According to DFT (r2SCAN), sulvanite copper niobium selenide has a mean phonon frequency (Cu) of 132 cm-1, a mean phonon frequency (Nb) of 231 cm-1 and a mean phonon frequency (Se) of 161 cm-1.
According to DFT (r2SCAN), Ba₂CeO₆Pt (No. 225) has a calculated least direct gap with spin-orbit coupling of 1.38 eV.
According to DFT (r2SCAN), zirconium trisulfide (No. 11) has a rms displacement along one axis (S, 0 K) of 5.2 pm, a rms displacement along one axis (S, 300 K) of 9.6 pm, a rms displacement along one axis (Zr, 0 K) of 3.6 pm and a rms displacement along one axis (Zr, 300 K) of 7.8 pm.
According to r²SCAN + spin-orbit coupling, electron carriers in N₂Sr₆Te₃ (No. 139) (remark: The undoped crystal's own electrons and holes change the coefficient by 10 μV/K or more up to 10¹⁸ per cm³ at 900 K, and the second set's often at heavier doping and lower temperature too. Those values hang on the gap, and on giving electrons and holes the same relaxation time. r2SCAN usually makes a gap too narrow. HSE06 gives these bands a gap of 1.59 eV) has a Seebeck coefficient at 600 K (doping 1e+18 per cm³) of -597 μV/K, a Seebeck coefficient at 600 K (doping 1e+19 per cm³) of -400 μV/K, a Seebeck coefficient at 600 K (doping 1e+20 per cm³) of -208 μV/K and a Seebeck coefficient at 600 K (doping 1e+21 per cm³) of -50 μV/K.
At the r²SCAN + spin-orbit coupling level, electron carriers in ordered Cd₀.₂₅Zn₀.₇₅S (No. 215) shows a Seebeck coefficient at 900 K (doping 1e+18 per cm³) of -427 μV/K, a Seebeck coefficient at 900 K (doping 1e+19 per cm³) of -235 μV/K and a Seebeck coefficient at 900 K (doping 1e+20 per cm³) of -86 μV/K.
At the r²SCAN+U + spin-orbit coupling level, La₄NiO₈ (No. 65) (remark: The undoped crystal's own electrons and holes change the coefficient by 10 μV/K or more up to 10¹⁹ per cm³ at 900 K, and the second set's often at heavier doping and lower temperature too. Those values hang on the gap, and on giving electrons and holes the same relaxation time. HSE06 gives these bands a gap of 2.18 eV) shows a undoped conductivity over relaxation time (600 K) of 0.00024 ×10¹⁸ per Ω m s and a undoped conductivity over relaxation time (900 K) of 0.012 ×10¹⁸ per Ω m s.
At the DFT (r2SCAN) level, the Al 2p core level of Fe3Al (Fm-3m) (reference: aluminium, in space group 225) shows a binding energy from the Fermi level of 71.79 eV, a binding energy shift of -0.91 eV, an initial state part of the shift of -1.24 eV and a screening part of the shift of 0.33 eV.
According to DFT (r2SCAN), F₃OSb (No. 19) (at 300 K) has a lattice thermal conductivity (a) of 1.7 W/(m K), a lattice thermal conductivity (b) of 1.7 W/(m K) and a lattice thermal conductivity (c) of 1.9 W/(m K).
At the r²SCAN + spin-orbit coupling level, In₂SnTe₄ (No. 82) (remark: The undoped crystal's own electrons and holes change the coefficient by 10 μV/K or more up to 10¹⁹ per cm³ at 600 K and up to 10¹⁹ at 900 K, and the second set's often at heavier doping and lower temperature too. Those values, of which some even have their sign reversed, hang on the gap, and on giving electrons and holes the same relaxation time. r2SCAN usually makes a gap too narrow. HSE06 gives these bands a gap of 0.66 eV) shows a undoped conductivity over relaxation time (a, 300 K) of 0.00061 ×10¹⁸ per Ω m s, a undoped conductivity over relaxation time (a, 600 K) of 0.11 ×10¹⁸ per Ω m s, a undoped conductivity over relaxation time (a, 900 K) of 0.76 ×10¹⁸ per Ω m s, a undoped conductivity over relaxation time (c, 300 K) of 0.00061 ×10¹⁸ per Ω m s, a undoped conductivity over relaxation time (c, 600 K) of 0.10 ×10¹⁸ per Ω m s and a undoped conductivity over relaxation time (c, 900 K) of 0.68 ×10¹⁸ per Ω m s.
According to HSE06 + spin-orbit coupling, p-type transport in GaO₆Sc₃ (No. 148) has a Seebeck coefficient at 600 K (doping 1e+18 per cm³) of 816 μV/K, a Seebeck coefficient at 600 K (doping 1e+19 per cm³) of 618 μV/K, a Seebeck coefficient at 600 K (doping 1e+20 per cm³) of 420 μV/K and a Seebeck coefficient at 600 K (doping 1e+21 per cm³) of 226 μV/K.
According to DFT (r2SCAN), Bi₂ClNdO₄ (No. 123) (at 300 K) has a lattice thermal conductivity of 5.7 W/(m K), an isotopically pure lattice thermal conductivity of 5.7 W/(m K), a lattice thermal conductivity in 100 nm grains of 4.4 W/(m K), a lattice thermal diffusivity of 2.8 mm²/s, an isochoric heat capacity of 2.04 MJ/(m³ K) and a heat capacity weighted anharmonic linewidth percent of frequency of 3.1.
According to HSE06 + spin-orbit coupling, electrons in K4ZnAs2 (R-3m) has a Seebeck coefficient at 300 K (doping 1e+18 per cm³) of -320 μV/K, a Seebeck coefficient at 300 K (doping 1e+19 per cm³) of -141 μV/K and a Seebeck coefficient at 300 K (doping 1e+20 per cm³) of -38 μV/K.
At the DFT (r2SCAN) level, GaLa₃MnS₇ (No. 173) shows a highest phonon frequency of 389 cm-1, a highest longitudinal phonon frequency at gamma of 389 cm-1, a mean phonon frequency of 185 cm-1, a Debye temperature of the mean phonon frequency of 355 K, a widest phonon gap of 39 cm-1 and a zero point energy of 34.4 meV/atom.
According to r²SCAN and r²SCAN+rVV10, gallium(II) bromide (No. 52) has a highest polar longitudinal frequency of 294 cm-1.
According to DFT (r2SCAN), Dy₅Ni₂Sb (No. 140) has a mean phonon frequency (Dy) of 84 cm-1, a mean phonon frequency (Ni) of 124 cm-1 and a mean phonon frequency (Sb) of 109 cm-1.
At the DFT (r2SCAN) level, Mg₂O₈Pd₃ (No. 12) (at 300 K) shows a lattice thermal conductivity within one 100 nm grain (a) of 6.1 W/(m K), a lattice thermal conductivity within one 100 nm grain (b) of 18 W/(m K) and a lattice thermal conductivity within one 100 nm grain (c) of 18 W/(m K).
According to DFT (r2SCAN), ordered LiNbSe₀.₅S₁.₅ (No. 156) (at 300 K) has a lattice thermal conductivity of 9.7 W/(m K), an isotopically pure lattice thermal conductivity of 10 W/(m K), a lattice thermal conductivity in 100 nm grains of 7.1 W/(m K), a lattice thermal diffusivity of 4.4 mm²/s, an isochoric heat capacity of 2.21 MJ/(m³ K) and a heat capacity weighted anharmonic linewidth percent of frequency of 1.6.
At the HSE06 + spin-orbit coupling level, p-type transport in barite (barium sulfate) (remark: The holes are so heavy that they may hop rather than move in bands, which the calculation assumes) shows a Seebeck coefficient at 900 K (doping 1e+18 per cm³) of 908 μV/K, a Seebeck coefficient at 900 K (doping 1e+19 per cm³) of 710 μV/K, a Seebeck coefficient at 900 K (doping 1e+20 per cm³) of 511 μV/K and a Seebeck coefficient at 900 K (doping 1e+21 per cm³) of 314 μV/K.
According to DFT (r2SCAN), Hf3SiO8 (I-42m) has an energy above hull of 58 meV/atom, a cohesive energy of 7.44 eV/atom, a density of 9.07 g/cm³ and a formation energy with spin-orbit coupling of -3.565 eV/atom.
At the DFT (r2SCAN) level, barium tetraborate (No. 31) shows a largest Pockels coefficient of 0.73 pm/V, a largest n3r of 4.09 pm/V and a largest n3r over the permittivity along the field of 0.43 pm/V.
According to DFT (r2SCAN), HoK₃O₈P₂ (No. 11) (remark: without LO-TO splitting) has a highest zone-center phonon of 1112 cm⁻¹.
At the DFT (r2SCAN) level, PbYIO6 (P-31c) (remark: has imaginary modes; without LO-TO splitting) shows a highest zone-center phonon of 686 cm⁻¹.
At the HSE06 + spin-orbit coupling level, p-type transport in ordered BaAgAs₀.₅P₀.₅ (No. 187) shows a Seebeck coefficient at 300 K (doping 1e+18 per cm³) of 322 μV/K, a Seebeck coefficient at 300 K (doping 1e+19 per cm³) of 161 μV/K and a Seebeck coefficient at 300 K (doping 1e+20 per cm³) of 64 μV/K.
At the r²SCAN+rVV10 level, S₆Sr₃U (No. 167) (at 300 K) shows a lattice thermal conductivity within one 100 nm grain (a) of 1.4 W/(m K), a lattice thermal conductivity within one 100 nm grain (b) of 1.4 W/(m K) and a lattice thermal conductivity within one 100 nm grain (c) of 1.0 W/(m K).